Calculated properties

r2SCAN run on TaNb2C3 (space group C2/m), neutral Nb vacancy (site 3 of 3), 36-atom cell, from the pure elements finished: formation energy E_f = 4.10 eV
HSE06 run on PbCd5S3Se3 (space group Cm), neutral S vacancy (next to 4 Cd), 36-atom cell, from the pure elements finished: formation energy E_f = 2.92 eV
TPSS run on Ge₅Si₃ (space group P4̄m2, #115), point defect V(Si)⁰ (next to 2 Ge and 2 Si), Ge-rich environment, 32 atoms per supercell (remark: doubtful: it includes the strain energy of another functional's geometry) finished: formation energy E_f = 2.60 eV
MS0 run on MgS₇TeZn₇ (space group P1, #1), point defect V(Zn)⁰ (site 6 of 7), 32-site supercell, all Δμ = 0 relative to the elemental phases (remark: doubtful: it includes the strain energy of another functional's geometry) finished: formation energy E_f = 3.70 eV